- substitutional F at the O site in amorphous InGaZnO4 quenched at 3 K/ps, O site with d(O–Ga) = 1.87 Å, d(O–Zn) = 2.06 Å, d(O–In) = 2.12 Å in the defect-free cell: DD-PBE0 (remark: a learned potential made the glass; not checked against measurements; one site in one model; includes a lasting rearrangement of the glass) transition level below conduction band (+1/-1) -0.40 eV